Computed values

MACE-MPA-0 (machine-learned potential) run on (11-20) LiCeCu2P2 surface (P-3m1, #164), 4.0 Å film finished: surface energy = 0.95 J/m²
r2SCAN meta-GGA run on (10-10) MoPt5 surface (P-62m, #189), 8.3 Å film finished: surface energy = 2.09 J/m²
r2SCAN meta-GGA run on LaIrAl2 (R3m), (11-20) surface, 6.5 Å film finished: surface energy = 1.33 J/m²
DFT (PBEsol) run on IrPdCuGa (F-43m), (110) surface, 8.4 Å film finished: surface energy = 1.87 J/m²
HISS+SOC run on (010) LaRuSi2 surface (P21/m, #11), 10.2 Å film (remark: doubtful: it includes the strain energy of another functional's geometry) finished: surface energy = 1.59 J/m²
mBEEF run on (101) Sr2Cu surface (I4/mmm, #139), 11.0 Å film (remark: doubtful: it includes the strain energy of another functional's geometry) finished: surface energy = 0.54 J/m²
r2SCAN meta-GGA run on (100) BaUTe4 surface (C2/m, #12), 6.1 Å film (remark: doubtful: it includes the strain energy of another functional's geometry) finished: surface energy = 0.34 J/m²
HSE03 run on RaMnSbF (P4/nmm), (100) surface, 9.0 Å film (remark: not the ground state; doubtful: it includes the strain energy of another functional's geometry) finished: surface energy = 0.95 J/m²
r2SCAN+D3(BJ)-ATM run on (100) Zn2AlNO2 surface (Cmc21, #36), 14.2 Å film finished: surface energy = 1.12 J/m²
HSE06 hybrid DFT run on (100) TaMnPt2 surface (I4/mmm, #139), 5.8 Å film (remark: doubtful: it includes the strain energy of another functional's geometry) finished: surface energy = 2.14 J/m²
PET-OMat-S (machine-learned potential) run on (110) TiV2Ir surface (F-43m, #216), 8.5 Å film finished: surface energy = 2.34 J/m²
BEEF-vdW run on (010) LiSrAs surface (Pnma, #62), 9.0 Å film (remark: doubtful: it includes the strain energy of another functional's geometry) finished: surface energy = 0.70 J/m²
r2SCAN+D3(BJ) run on (0001) TaRh3 surface (P63/mmc, #194), 13.3 Å film finished: surface energy = 3.13 J/m²
r2SCAN+rVV10 run on V3Ru4Ni (I4/mmm), (100) surface, 4.2 Å film finished: surface energy = 2.95 J/m²
r2SCAN+rVV10 run on NaNiO2 (Pmmn), (010) surface, 6.8 Å film finished: surface energy = 0.46 J/m²
HSE06 hybrid DFT run on (100) HfCoGe surface (Pnma, #62), 6.4 Å film (remark: doubtful: it includes the strain energy of another functional's geometry) finished: surface energy = 2.24 J/m²